crystal; space group; method; volume per atom [Å^3/atom]
Br1 N1 Si2 Sr6; No. 225; r²SCAN+rVV10; 31.1